Simulation summary

ordered Sb₂Se₀.₅Te₂.₅ (P2/m, #10), 2D slab, 2L / MACE-MPA-0+D3(BJ) (machine-learned potential) / cleavage energy: 0.48 J m-2
(100)-oriented ferroelectric orthorhombic HfO₂ surface, t_film = 13.2 Å / DFT-LDA / E_vac − E_CBM: 3.29 eV [measured: HfO2 (phase not stated): electron affinity = 2.5 eV]
ordered Ga₀.₅Al₀.₅N (P3m1, #156), C-for-N substitution (site 5 of 6), doped with 16.7% carbon / RPBE (remark: doubtful) / total spin magnetic moment of the cell: 0.216 Bohr magnetons / largest on-site spin moment: 0.065 Bohr magnetons
SiSSe, sheet / PBE+D3(BJ) (remark: doubtful) / valence band maximum below the vacuum level: 5.82 eV
SiGe (Amm2), Ga substituting for Si (next to 4 Ge), under -1.2% of biaxial strain in the (100) plane ({110} on the underlying cubic axes), 1 in 16 / DFT (PBE) / substitution energy E_sub: 0.34 eV
cadmium aluminum tin oxide (Cd₃Al₂SnO₈) (Cm, #8), neutral Al monovacancy (site 2 of 2), 28-atom cell, μ_i = μ_i(pure element) / PBEsol+D3(BJ) (remark: doubtful: it includes the strain energy of another functional's geometry) / defect formation energy: 11.76 eV
VN (F-43m), (110) surface, 4.6 Å film / DFT-LDA / electron work function: 4.64 eV [measured: VN (Fm-3m): work function = 2.75 eV (thermionic emission)]
Ag2Ni3Sn2 (Cm), (010) surface, 10.0 Å film / DFT (PBEsol) / DOS within ~0.2 eV of E_F: 0.651 states/eV per atom
niobium tungsten telluride (NbWTe₄) (Cm, #8), 2D slab, 3L / rVV10 / mean nearest-neighbour (NN) spacing: 2.778 Å / vertical distance between the top and bottom atoms: 17.86 Å / mean layer spacing: 7.006 Å
Ag₃AsO₄ (P4̄3n, #218), Si-for-As substitution, on 1 of 4 sublattice sites / DFT (PBE) / lattice parameter a: 6.178 Å / avg. dopant–NN distance (4 neighbors): 1.665 Å / ΔV_atom/V_atom: -2.555 %
CsCaBr3 (P63/mmc), (10-10) surface, 20.0 Å film / DFT-LDA / calculated lowest direct band-gap energy E_dir: 4.063 eV
cobalt zirconium silicide (Co₂ZrSi₂) (I4/mmm, #139), (100)-oriented surface, t_film = 3.7 Å / revPBE / electron work function: 4.30 eV
ordered MoS₀.₂₅Se₁.₇₅ (P3m1, #156), W-for-Mo substitution (site 2 of 4), on 1 of 12 sublattice sites / PET-OMat-S+D3(BJ) (machine-learned potential) / substitution energy E_sub: 0.39 eV
LaAgOS (P4/nmm), (100) surface, 4.0 Å film / DFT (PBEsol) / E_vac − E_CBM: 3.41 eV
MoPBr (R3m, #160) / DFT (r2SCAN) / DOS within ~0.2 eV of E_F: 0.167 states/eV per atom / average Fermi velocity: 3.093 10⁵ m/s
ordered Hf₀.₅Zr₀.₅N (P6̄m2, #187) / DFT (PBEsol) (remark: doubtful: it includes the strain energy of another functional's geometry) / E_form: -1.92 eV per atom
indium copper oxide (InCu₃O₂) (R3̄m, #166), (0001)-oriented surface, t_film = 13.0 Å / DFT (PBEsol) / γ_surf: 0.09 J m-2
(100)-oriented MnP-type NiGe surface, t_film = 8.0 Å / DFT (r2SCAN) / DOS within ~0.2 eV of E_F: 0.550 states/eV per atom
(112̄0)-oriented ordered Sc₀.₅In₀.₅N surface (R3̄m, #166), t_film = 8.2 Å / DFT (r2SCAN) / E_vac − E_CBM: 3.72 eV
Ta₃CN₂ (R32, #155), neutral C monovacancy, 24-atom cell, μ_i = μ_i(pure element) / revTPSS (remark: doubtful: it includes the strain energy of another functional's geometry) / defect formation energy: 2.31 eV
CsCl-type CsBr / DFT (PBE) / arithmetic mean of the Voigt and Reuss shear moduli: 6.92 GPa / modulus of elasticity (Hill average): 17.45 GPa / elastic constant C11: 27.37 GPa / elastic constant C12: 4.63 GPa / elastic constant C44: 4.90 GPa / Poisson's ratio (Voigt–Reuss–Hill average): 0.262 [measured: shear modulus = 8.8 GPa (cubic, 293 K, polycrystal average from single-crystal data), Young's modulus = 23 GPa (cubic, polycrystal, 293 K), C11 = 30 GPa (300 K), C12 = 8.4 GPa (CsCl structure, single crystal, 298 K, adiabatic, ultrasonic), C44 = 7.6 GPa (single crystal, 298 K, adiabatic), Poisson's ratio = 0.27]
BiSbSeTe₂ (C2/m, #12), 2D slab, 3L / MACE-MPA-0+D3(BJ) (machine-learned potential) / cleavage energy: 0.43 J m-2
PtS2 (P-3m1), sheet, 5 layers / LDA (VWN) (remark: doubtful: the gap is so narrow that the bands may be inverted) / hole effective mass m_h* harmonically averaged over directions: 1.931 m₀
hafnium zirconium sulfide (HfZr₂S₆) (P3̄m1, #164), (112̄0)-oriented surface, t_film = 7.0 Å / DFT-LDA / γ_surf: 0.51 J m-2